Computed values

We ran r2SCAN on orthorhombic Zr₅ScVTe₂ (Amm2) and found that its Sc–neighbour distance averaged over the 2 closest atoms is 2.684 angstrom.